According to LDA, monoclinic K2TeO3 in Cc, monoclinic (remark: doubtful: it includes the strain energy of another functional's geometry) has a formation enthalpy of -1.74 eV atom⁻¹.